Computed values

We ran TASK on r2SCAN geometries on β-Ga2O3 (C2/m) with Ta on 4.17% of the Ga sites (1.6×10²¹ cm⁻³) (periodic array of neutral dopants, site beside 6 O, at the undoped r2SCAN lattice, site symmetry m, no spin-orbit coupling) (remark: the same calculation in HSE06 missed its lab check; dopant states pin the Fermi level, so the carrier count is an estimate) and found that its rigid-band optical effective mass of the undoped host along the a axis at the same electron density is 0.478 m₀, its optical (conductivity) effective mass of electrons in the b direction (undoped host, RBA, same carrier density) is 0.452 m₀ and its rigid-band optical effective mass of the undoped host along c* at the same electron density is 0.447 m₀.
When MgZnO2 in space group Pmc2₁ doped to 1.3×10²¹ cm⁻³ with Ce on the Mg sublattice (6.25% of sites) (ordered alloy, periodic dopants in charge state q = 0, undoped lattice parameters from r2SCAN, w/o SOC) is calculated with DFT-r2SCAN (remark: the same calculation in HSE06 missed its lab check; dopant states pin the Fermi level, so the carrier count is an estimate), the rigid-band optical effective mass of the undoped host along the a axis at the same electron density is 0.479 m₀, the optical (conductivity) effective mass of electrons in the b direction (undoped host, RBA, same carrier density) is 0.498 m₀ and the optical effective mass for E ∥ c (pure host, rigid bands, equal electron count) is 0.488 m₀.
When MgZnO2 in space group Pmc2₁ doped to 2.6×10²¹ cm⁻³ with In on the Zn sublattice (12.5% of sites) (ordered alloy, periodic dopants in charge state q = 0, undoped lattice parameters from r2SCAN, w/o SOC) is calculated with HSE06 on r2SCAN geometries (remark: this method missed its lab check), the rigid-band optical effective mass of the undoped host along the a axis at the same electron density is 0.567 m₀, the optical (conductivity) effective mass of electrons in the b direction (undoped host, RBA, same carrier density) is 0.584 m₀ and the optical effective mass for E ∥ c (pure host, rigid bands, equal electron count) is 0.574 m₀.
We ran TASK on r2SCAN geometries on MgZnO2 in space group Pmc2₁ doped to 1.3×10²¹ cm⁻³ with Zr on the Mg sublattice (6.25% of sites) (ordered alloy, periodic dopants in charge state q = 0, undoped lattice parameters from r2SCAN, w/o SOC) (remark: the same calculation in HSE06 missed its lab check) and found that its rigid-band optical effective mass of the undoped host along the a axis at the same electron density is 0.585 m₀, its optical (conductivity) effective mass of electrons in the b direction (undoped host, RBA, same carrier density) is 0.621 m₀ and its optical effective mass for E ∥ c (pure host, rigid bands, equal electron count) is 0.593 m₀.